When a W_Si center in 4H-SiC (on the quasi-cubic site of Si, net spin 1 μB at charge +1 and 2 μB at charge 0) is calculated with HSE06 (remark: from an extrapolated curve; such barriers missed their lab check, and real ones can be far lower), the classical barrier to hole trapping by the defect in charge state 0, from configuration-coordinate curves is 1.33 eV.
When a B_Si center in α-quartz SiO2 [P3221] (net spin 2 μB at charge +1 and 1 μB at charge 0, in a metastable form at charge +1) is calculated with HSE06 (remark: the same atoms are lower as another defect; the carrier changes its orbital on the way; from an extrapolated curve; such barriers missed their lab check, and real ones can be far lower), the classical barrier to hole trapping by the defect in charge state 0, from configuration-coordinate curves is 0.32 eV and the E_b (Marcus), hole capture, q = 0 is 0.27 eV.